Compound & Symmetry & System & Theory & Remark & Result \\
\hline
In3GaP2As2 & R3m & Se at the As position (Se(As)) (next to 3 Ga and 1 In), 1 in 8 & LDA & doubtful: it includes the strain energy of another functional's geometry & substitutional energy 0.11 eV \\
BeTe & F-43m & - & PET-OMAD-S (machine-learned potential) & - & volume per atom 22.1 A^3/atom \\
HfSn3O8 (hafnium tin oxide) & Immm & - & r2SCAN & - & volume per atom 12.2 A^3/atom \\
Mg3FeF8 (magnesium iron fluoride) & Cmmm & - & PW91 & - & calculated widest DOS gap near the Fermi level E_F 1.542 eV; calculated energy gap between occupied and unoccupied states 0.434 eV \\